{"compound": "BiSc3Se3Te3", "system": "sheet", "method": "r2SCAN meta-GGA", "mean distance to the nearest neighbour [Å]": 2.754, "height between the outermost atoms [Å]": 7.135, "lattice constant a [Å]": 4.068, "lattice constant b [Å]": 7.118, "mean distance from the Sc site to its 6 nearest neighbours [Å]": 2.861}
{"compound": "Sc3AlN4", "space_group": "No. 47", "system": "biaxially strained by +1.5% in the (100) plane, cell otherwise fixed", "method": "r2SCAN meta-GGA", "mean distance to the nearest neighbour [Å]": 2.183, "shortest distance from N to its first shell of neighbours [Å]": 2.137, "longest distance from N to its first shell of neighbours [Å]": 2.292}
{"compound": "Zr3S5Se", "system": "sheet", "method": "DFT (PBEsol)", "mean distance to the nearest neighbour [Å]": 2.555, "height between the outermost atoms [Å]": 3.085, "lattice constant a [Å]": 3.652, "mean distance from the Zr site to its 6 nearest neighbours [Å]": 2.570}
{"compound": "TiCl4", "space_group": "P2/c", "system": "-2.4% biaxial strain in the (001) plane, other dimensions held", "method": "PBE+D3(BJ)", "mean distance to the nearest neighbour [Å]": 2.253, "shortest distance from Cl to its first shell of neighbours [Å]": 2.185, "longest distance from Cl to its first shell of neighbours [Å]": 2.558}
{"compound": "lithium metathiogermanate", "space_group": "No. 9", "system": "under +3.38% shear between [001] and [010]", "method": "DFT (PBE)", "mean distance to the nearest neighbour [Å]": 2.281, "shortest distance from S to its first shell of neighbours [Å]": 2.184, "longest distance from S to its first shell of neighbours [Å]": 2.630}
{"compound": "Zr2Se3Te", "system": "sheet", "method": "DFT (PBE)", "mean distance to the nearest neighbour [Å]": 2.723, "height between the outermost atoms [Å]": 3.604, "lattice constant a [Å]": 3.755, "lattice constant b [Å]": 6.509, "mean distance from the Zr site to its 6 nearest neighbours [Å]": 2.779}
{"compound": "PbSi7", "space_group": "No. 121", "system": "at the lattice parameters of GeSi7", "method": "r2SCAN meta-GGA", "mean distance to the nearest neighbour [Å]": 2.330, "mean distance from the Pb site to its 4 nearest neighbours [Å]": 2.554}
{"compound": "manganese(III) chloride", "system": "sheet", "method": "DFT (PBE)", "mean distance to the nearest neighbour [Å]": 2.388, "height between the outermost atoms [Å]": 2.720, "lattice constant a [Å]": 6.203, "mean distance from the Mn site to its 6 nearest neighbours [Å]": 2.388}